formula & space group & system & functional & remark & ¹³⁹La Fermi contact hyperfine coupling [MHz] & anisotropic ¹³⁹La hyperfine coupling constant b (A∥ = a + 2b) [MHz] \\
\hline
hexagonal lanthanum sesquioxide & P-3m1 & Cu_{La} center, charge +2, spin 1, about C1 symmetry, nucleus: La with 7 O at 2.33 to 2.77 Å, 2.75 Å from the atom with the most spin & DD-PBE0 on HSE06 geometries & a lower, rearranged state exists; the isotropic part lacks core polarization & -10.8 & 0.86 \\